We ran DFT (PBEsol) on a neutral vacancy on the Gd sublattice (V(Gd)) in Cu3Gd3Sb4 [I-43d, No. 220] (supercell of 40 atoms) (remark: doubtful) and found that its total spin magnetic moment of the cell is 75.55 μ_B and its maximum atom-resolved spin moment is 6.936 μ_B. When a Mn-for-W substitution (Mn(W)) in h-tungsten(VI) oxide [P6/mmm, No. 191] (site fraction 1/6) is calculated with WC (remark: doubtful: the moment doesn't fit the electron count, so bands are partly filled on this k-mesh), the total spin magnetic moment of the cell is 1.444 μ_B and the maximum atom-resolved spin moment is 1.553 μ_B. When an Ir-for-Sn substitution (Ir(Sn)) in columbite-type tin dioxide (site fraction 1/8) is calculated with r²SCAN-L, the total spin magnetic moment of the cell is 1 μ_B and the maximum atom-resolved spin moment is 0.634 μ_B. When a Sb-for-Si substitution (Sb(Si)) in magnesium orthosilicate (Mg2SiO4) [P-3m1, No. 164] (site fraction 1/6) is calculated with r²SCAN+rVV10, the total spin magnetic moment of the cell is 1 μ_B and the maximum atom-resolved spin moment is 0.246 μ_B. When a neutral vacancy on the Ta sublattice (V(Ta)) in Ba2O7Ta2 [C2/m, No. 12] (supercell of 33 atoms) is calculated with r2SCAN meta-GGA, the total spin magnetic moment of the cell is 1 μ_B and the maximum atom-resolved spin moment is 0.347 μ_B. We ran DFT (PBEsol) on Zr substituting for Ti in TiCo2Al2 [I4/mmm] (1 in 5) and found that its total spin magnetic moment of the cell is 12.89 μ_B and its maximum atom-resolved spin moment is 1.337 μ_B. When a Cl-for-S substitution (Cl(S)) (next to 4 Mg) in Cd3Mg3S2Se4 [P3m1, No. 156] (site fraction 1/8) is calculated with HSE06 hybrid DFT (remark: doubtful), the total spin magnetic moment of the cell is 0.000 μ_B and the maximum atom-resolved spin moment is 0.000 μ_B. We ran DD-RSH-CAM on a Sn-for-In substitution (Sn(In)) (site 4 of 8) in In4SSe2Te [Pm, No. 6] (site fraction 1/16) (remark: doubtful) and found that its total spin magnetic moment of the cell is 0.500 μ_B and its maximum atom-resolved spin moment is 0.081 μ_B. When a neutral In-on-Ba antisite in BaInCrF6 [P3m1] (54-atom cell) is calculated with r²SCAN+rVV10, the total spin magnetic moment of the cell is 17 μ_B and the maximum atom-resolved spin moment is 2.531 μ_B. We ran r2SCAN meta-GGA on a Sn-for-As substitution (Sn(As)) in chalcopyrite magnesium silicon arsenide [I-42d, No. 122] (site fraction 1/32) and found that its total spin magnetic moment of the cell is 1 μ_B and its maximum atom-resolved spin moment is 0.200 μ_B. We ran DFT (PBEsol) on a P-for-Se substitution (P(Se)) in Al2MgSe4 [P-42m, No. 111] (site fraction 1/16) and found that its total spin magnetic moment of the cell is 1 μ_B and its maximum atom-resolved spin moment is 0.391 μ_B. We ran r2SCAN meta-GGA on a neutral vacancy on the vanadium sublattice (v(V)) in AgF6V [R-3, No. 148] (supercell of 32 atoms) and found that its total spin magnetic moment of the cell is 1 μ_B and its maximum atom-resolved spin moment is 0.132 μ_B.